Computed values

Y2Ni4CuGe3 in P-4m2
functional: r2SCAN
remark: metallic, and in good metals electrons carry most of the heat
B/G ratio: 3.38
P-wave velocity VP: 5.04 km s⁻¹
shear wave velocity: 2.32 km s⁻¹
average elastic wave velocity vm: 2.61 km s⁻¹
Debye characteristic temperature: 312 K
minimum lattice thermal conductivity κ_min: 0.87 W/(m K)

Ca3Co2O7 in Cmc2_1
functional: r2SCAN+U
Weiss temperature: 53 K

MgMnSi2O6 in C2/c
functional: r2SCAN+U
single-crystal elastic constant C46: -1.2 GPa

C8H6BCl2N in P-1
functional: r2SCAN+rVV10
atomic volume: 11.4 Å^3/atom